Calculated properties

According to DFT (PBE), a neutral B_i center in delta3-MoN (supercell of 32 atoms) has a DOS within ~0.4 eV of E_F of 0.419 states/eV per atom.